Calculated properties

Ga on the P site in cubic GaP (charge -1, spin 1/2, about Cs symmetry, nucleus: P with 4 Ga at 2.36 to 2.37 Å, 3.9 Å from the atom with the most spin, mean of 2 alike) was studied in DD-PBE0 on HSE06 geometries, where its Voronoi spin population of the atom equals 0.054 electrons.

Within HSE06, Ag at an interstitial site in BiSbTe3 (No. 10) (ordered compound, μi set to the pure elements) (remark: an unsure finite-size correction; a lower state may be missing; not checked against measurements) is found to have a formation energy for EF in the middle of the band gap of 0.32 eV, a most stable charge state with the Fermi level at midgap of 1 e and a ΔEf(q = +1) with the Fermi energy at the VBM of 0.00 eV.